With LDA on r2SCAN+rVV10 geometries, we obtain for a substrate-free brookite-type TiO2 film ((111) orientation, 5 cation layers) (Miller indices referred to a 9.2 × 5.4 × 5.1 Å cell, clean surface) (remark: not checked against measurements; these methods wrongly put other TiO2 phases below rutile) an E − E_bulk(rutile, P42/mnm) of 226.2 meV per cation and an E_bulk(parent crystal) − E_bulk(rutile, P42/mnm) of -31.7 meV per cation.